Simulation summary

An O atom (neighbours Ga at 1.82 Å (which has 4 O), Ga at 1.89 Å (3 O), In at 2.06 Å (5 O); 3.01 Å from the defect) at an O vacancy (charge 0; the missing O was bonded to 2 In, 1 Ga and 1 Zn; nearest metals Ga at 1.4 Å, Zn at 1.6 Å, In at 2.5 Å, In at 2.9 Å and Ga at 3.1 Å) in low-density amorphous InGaZnO$_{4}$ (5.53 g/cm³) (1 eV broadening, energy scale calibrated to ZnO's measured peak) was studied in r2SCAN with half a core hole (remark: such values missed their lab check; a learned potential made the glass), where its onset of the O K-edge absorption (where the cross-section reaches 0.25 Mb) equals 532.43 eV, its centroid of the O K-edge absorption (over 528 to 548 eV) equals 539.02 eV and its peak energy of the O K-edge absorption (the only peak) equals 537.9 eV.